First-principles data

TaSiC2 (Pmn21, #31); DFT (PBEsol); computed energy gap: 0.00 eV
CaIn2O4 (P21/m, #11); MACE-MPA-0 (machine-learned potential); bulk modulus K: 89 GPa
Cu2ZnBr4 (P-42m, #111); TASK; mh* (harmonic average over directions): 1.835 m_0
WRu3 (P63/mmc, #194); DFT (r2SCAN); intrinsic resistivity at 300 K: 28.4 micro-ohm cm
LaRhGe (I41md, #109); hybrid DFT (HSE06); computed energy gap: 0.00 eV
Ga2Ge2O7 (Fd-3m, #227); r2SCAN+D3(BJ); cell volume per atom: 9.5 Å³ per atom
Ni2TiAl (Fm-3m); PET-OMat-S (machine-learned potential); lowest optical phonon frequency at Γ (imaginary shown as negative): 107.4 cm⁻¹
BaS3 (Aea2, #41), -1.2% uniaxial strain along [010]; DFT (r2SCAN) (remark: without LO-TO splitting); top zone-centre optical mode: 477 cm⁻¹
ordered ZnS0.25Se0.75 (Cm, #8), -0.5% biaxial strain in the (001) plane; hybrid DFT (HSE06); computed minimum vertical band gap: 2.572 eV
SC16 GaAs, +3% uniaxial strain along [001]; Tersoff (force field); E(ε) − E(0): 6.245 meV atom⁻¹; uniaxial stress (tension positive): 3.265 GPa
Si5C (I-4m2, #119), +2.25% biaxial strain in the (001) plane; DFT (PBEsol); electronic density of states near the Fermi level (within about 0.2 eV): 0.055 states/eV per atom; E(ε) − E(0): 9.825 meV atom⁻¹; half-trace of the in-plane stress tensor (compression negative): 4.228 GPa
ordered NaCuSe0.5Te0.5 (P-6m2, #187); hybrid DFT (HSE06); computed energy gap: 0.68 eV